Simulation summary

When orthorhombic Zr4Au2ZnHg (#65) is calculated with SOGGA (remark: doubtful: it includes the strain energy of another functional's geometry), the energy of mixing from Zr2AuZn and Zr2AuHg in the I4/mmm structure is 6.795 meV/atom.